HSE06 gives K on In's site in zinc-blende InAs (F-43m) (remark: a further charge may be stable; this method missed its lab check) an only thermodynamically stable charge state of 0.00 e.
B3LYP-D4/C-PCM gives aqueous Si–C bond cleavage in the low-k SiCOH model cluster Si(OSiH$_{3}$)$_{3}$–CH$_{3}$ by H2O with the assistance of ethylenediamine (microsolvated by 3 extra waters, 1 mol/L etchant, associative route) (remark: this method missed its lab check) a Gibbs free energy increase at 25 °C between the two points that define the ωB97M-V barrier of 171.6 kJ mol⁻¹.
RPBE//rev-vdW-DF2 gives the reaction dmbd* → CH3C(CH)C(CH2)CH3* + H* on Ru(0001) (dmbd: 2,3-dimethylbutadiene) (remark: not checked against measurements) a surface reaction energy ΔE, each adsorbate in its own cell of -0.39 eV.
r2SCAN gives a free-standing [111] nanowire (d = 0.95 nm) of Al (aluminum) (Fm$\bar{3}$m, no. 225) (31-atom repeat unit) a fraction of bulk bonds broken in the ideal cut (bond cutoff 3.38 Å) of 29 % and a fraction of undercoordinated atoms in the ideal bulk-cut structure of 77 %.
RPBE on r2SCAN geometries predicts that Nb on Ta's site at the coherent twin boundary on (112) in Ta (Im-3m) (after sliding sideways from the ideal structure) (remark: not checked against measurements) has a segregation energy at the site closest to the fault plane (negative = bound) of 0.048 eV and an E$_{seg}$ at the most stable site near the fault, negative for binding of -0.036 eV.
rev-vdW-DF2 gives COH/β-Mo$_{2}$N(001) (mixed Mo/N termination) a shortest C–Mo bond length between adsorbate and surface of 2.15 Å, a shortest O–Mo bond length between adsorbate and surface of 2.36 Å, an intra-adsorbate C–O bond length of 1.49 Å and an intra-adsorbate O–H bond length of 0.98 Å.
r2SCAN gives the Σ3 (77-5)/(-1 -1 11)[1-10] asymmetric tilt grain boundary in fcc Rh (remark: this method missed its lab check) a grain boundary energy of 1.245 J m⁻² and an areal excess volume of 0.21 Å.
scalar-relativistic r2SCAN gives the isolated neutral Ge–Rb diatomic system (lowest-energy spin-unrestricted solution found) a N$_{α}$ − N$_{β}$ at R = 2.2 Å of 3, a N$_{α}$ − N$_{β}$ at R = 2.4 Å of 3 and a N$_{α}$ − N$_{β}$ at R = 2.6 Å of 3.
RPBE//r2SCAN+rVV10 predicts that the reaction N(surface) + 3/2 F2(g) → 3 F(surface) + 1/2 N2(g) on initially clean (10$\bar{1}$0) surface of AlN after 4.3 N per nm² have each been replaced by 3 F (surface unit cell of 0.93 nm²) (remark: not checked against measurements; a rebuilt layer, which a real surface needn't reach) has a coverage-averaged reaction energy, 0 → this coverage of -12.13 eV.
r2SCAN+rVV10 gives tetragonal (P42/nmc) ZrO2 with Al on 3.12% of the cation sites, Sc on 3.12% of the cation sites and compensating vacancies on 1.56% of the O sites (stress-free, one quasi-random Zr30AlScO63 cell) a mean atomic charge of Al from Bader analysis of 2.59 e, a mean atomic charge of Zr from Bader analysis of 2.69 e, a mean atomic charge of Sc from Bader analysis of 2.12 e and a mean atomic charge of O from Bader analysis of -1.36 e.
TASK on r2SCAN+rVV10 geometries predicts that a ferroelectric Pca2_1 Hf$_{0.5}$Zr$_{0.5}$O$_{2}$(001) film sandwiched between Mo(110) electrodes under short-circuit conditions (8 cation planes thick, ordered alloy, bcc Mo strained to fit the film, abrupt single-domain model, polarization counted from cubic fluorite, with 1/2 O removed for each outermost cation at its top interface, polarized toward the top interface) (remark: not checked against measurements) has an out-of-plane electric field E$_{film}$ (negative if opposed to the polarization P) of -3.9 MV/cm.
harmonic transition-state theory on rev-vdW-DF2 gives splitting of SiF(CH$_{3}$)$_{3}$* into co-products SiF(CH$_{3}$)$_{2}$* and CH$_{3}$* on the (110) face of molybdenum (remark: this method missed its lab check on barriers; a lower path, on which other bonds change too, may exist) a lg(k$_{fwd}$/s⁻¹) at 200 °C of -2.3, a lg(k$_{fwd}$/s⁻¹) at 300 °C of 0.2, a lg(k$_{fwd}$/s⁻¹) at 400 °C of 1.9, a log10(k$_{rev}$/s⁻¹) at 300 °C, per site at unit coverages of -7.7 and a log10 of the reactive sticking coefficient at 300 °C of -11.2.